First-principles data

Pmc21 MgZnO2 doped with 1.3×10^21 cm^-3 Zr on Zn sites (6.25% substitution), ordered alloy, periodic array of neutral dopants, at the undoped r2SCAN lattice, no spin-orbit coupling by r²SCAN (remark: not checked against measurements) -> mean energy of the Zr d level in the conduction band relative to the VBM 5.55 eV, E_bottom(Zr d level in CB) − EV 5.02 eV, E_max(Zr d level in CB) − Ev 6.28 eV, electron filling of the zirconium d level resonant with the conduction band 0.0 %, projection of the conduction-band Zr d level onto the Zr atom 53 %
pristine W(110), C atom (bonded to 2 H, C and Al, and to W of the surface; C-C 1.53 Å, C-Al 1.99 Å, C-surface W 2.77 Å; one of 2 alike) of intact adsorbed AlEt3, coverage 0.88 per nm² by r2SCAN+rVV10 (remark: at best metastable, as a reacted form is lower) -> length of the shortest carbon–hydrogen bond 1.10 angstrom, longest C–H bond length 1.12 angstrom, vertical distance above the highest heavy atom of the adsorbate-free surface 2.8 angstrom
the first transition state in the aqueous cleavage of the Si-Si bond of SiH2(OH)-SiH3 (a cluster model of silicon) by water (helped by NH3), 3 further explicit waters, etchant at 1 mol/L, associative path; at this point: Si-O forms and H transfer by B3LYP-D4/C-PCM -> distance between the central Si and the leaving Si 2.365 angstrom, imaginary frequency magnitude 831 1/cm, length of the forming Si–O bond 1.933 angstrom, ∠(incoming group···central atom–leaving group) 88 degrees
a-In–Ga–Zn–O with cation ratio In:Ga:Zn = 1:3:6, In atom (bonded to 5 O; 3.01 Å from the defect) at an O vacancy holding one H (charge +1; as H on metal; the missing O was bonded to 3 In and 1 Zn; nearest metals In at 2.2 Å, In at 2.5 Å, Zn at 2.5 Å, In at 2.5 Å and In at 3.0 Å) by r²SCAN (remark: not checked against measurements; a learned potential made the glass; without the cell's charged background, about 0.2 eV higher per unit of positive charge; with the core hole its sign may differ) -> initial-state In 1s core-level shift (CLS) from the mean In binding energy in the defect-free film -0.19 eV, initial-state In 1s core-level shift (CLS) from the same atom's binding energy in the pristine structure -0.13 eV